{"compound": "Sb2SeTe2", "system": "freestanding sheet", "method": "HSE06@PBE", "calculated band gap [eV]": 1.2}
{"compound": "Zr3CN", "space_group": "No. 155", "method": "PBEsol", "formation energy [eV per atom]": -1.2}
{"compound": "MnFeCo2Ni2", "space_group": "P4mm", "system": "1 + 1 superlattice", "method": "PBEsol", "remark": "doubtful", "volume [Å³ per atom]": 10}
{"compound": "Sb2FeGaO6", "space_group": "No. 146", "method": "r2SCAN", "remark": "not the ground state", "net magnetic moment [μB per atom]": 0.5}
{"compound": "CoCu", "space_group": "No. 164", "method": "LDA", "net magnetic moment [μB per atom]": 0.8}
{"compound": "GaSc2N3", "space_group": "P-3m1", "method": "mBJ", "calculated band gap [eV]": 1.8}
{"compound": "MoS2", "system": "freestanding sheet, 180°-twisted bilayer, S-on-S stacking", "method": "PBE+D3(BJ)", "electron affinity [eV]": 4.2}
{"compound": "B2CTe", "system": "sheet", "method": "rev-vdW-DF2", "lattice constant a [Å]": 3.068, "mean distance to the nearest neighbour [Å]": 1.802, "height between the outermost atoms [Å]": 3.116}
{"compound": "BaMg2Bi2", "space_group": "No. 164", "method": "PBE", "formation energy [eV per atom]": -0.6}
{"compound": "Bi2Te3", "system": "freestanding sheet, untwisted bilayer, Te over a subsurface Te site of the other layer", "method": "HSE06", "calculated smallest direct gap [eV]": 0.904}
{"compound": "NbS2", "system": "sheet", "method": "PBE+D3(BJ)", "density of states within about 0.2 eV of the Fermi level [states/eV per atom]": 0.858}
{"compound": "BiSbSeTe2", "system": "freestanding sheet, 2L, θ = 180°, Te atop Se", "method": "PBEsol+D3", "remark": "doubtful", "electron affinity [eV]": 4.2}